Crystal  Theory  Remark  Distance to the nearest Cl atom (at the easiest hop's saddle) [Å]  Height above the clean surface's outermost atom (at the easiest hop's saddle) [Å]  Magnitude of its Hirshfeld spin moment (at the easiest hop's saddle) [μB]
single Al atom adsorbed on Si(111) with a monolayer of Cl (one atop each top-layer Si atom)  r²SCAN+rVV10  may depend on the cell and k-mesh  2.51  1.53  0.00